Crystal & Symmetry & System & Functional & Remark & Result \\
\hline
Sr2MgZn & P4mm & - & r²SCAN+SOC & - & formation energy -0.03 eV/atom \\
Bi1 Li1 O1 Se1 & P4/nmm, No. 129 & -1.5% (001) biaxial strain & HSE06 & - & computed band gap 2.08 eV \\
Ga2 Pd1 Y3 & P4/mmm, No. 123 & - & HSE06 & - & volume 22.4 Å³/atom \\
BaCaMg & Imma & - & PBEsol & - & formation energy -0.02 eV/atom \\
Ba3 O9 Pb1 Zr2 & P$\bar{3}$m1, No. 164 & - & HSE06 & - & computed band gap 4.57 eV \\
As1 Hf4 O2 Te1 & P$\bar{6}$m2, No. 187 & - & WC & - & computed band gap 0.00 eV \\
Al2 Ga1 N1 P2 & Imm2, No. 44 & at a pressure of 1.5 GPa & PET-OMAD-S+D3(BJ) (machine-learned potential) & - & mean lattice thermal conductivity at 300 K 29.96 W/(m K); mean lattice thermal conductivity at 300 K with a single isotope of each element 30.57 W/(m K) \\
Ag2 Cd1 S2 Se2 Si1 & Fmm2, No. 42 & - & PBEsol & doubtful & mean electronic relative permittivity 8.128; long-wavelength refractive index (mean over directions) 2.851 \\
Ag3 Cu1 & I4/mmm, No. 139 & - & HSE06 & - & volume 16.4 Å³/atom \\
K2CdGeSe4 & I-4 & - & rev-vdW-DF2 & - & hole mass (harmonic mean over directions) 0.592 m_e \\
Co1 Fe1 Pb1 Ta1 & F$\bar{4}$3m, No. 216 & - & PBEsol+SOC & - & computed band gap 0.00 eV \\
NiCuAl2 & P3m1 & - & EAM (force field) & doubtful: it relaxed to a cell whose proportions differ from the given one's by over 8%; without LO-TO splitting & highest zone-center phonon frequency 298 cm-1 \\